Computed values

Crystal & Space group & Case & Method & Remark & Cell spin magnetic moment [μ_B] & Maximum local spin moment [μ_B] \\
\hline
Hg$_3$CdSe$_4$ & I$\bar{4}$2m, no. 121 & Bi$_{\mathrm{Se}}$ defect, site fraction 1/16 & DFT (PBEsol) & doubtful: the moment doesn't fit the electron count, so bands are partly filled on this k-mesh & 0.749 & 0.170 \\